First-principles data

Task: estimate the MACE-MPA-0 (machine-learned potential) result for Mg3La3NiPd2 [P-62m] (-1% biaxial strain in the (10-10) plane).
Answer: volume per atom 23.9 Å3/atom

Q: What does r2SCAN+rVV10 give for Ni12AlBi3 [P4/mmm]?
A: The volume per atom is 12.8 Å3/atom.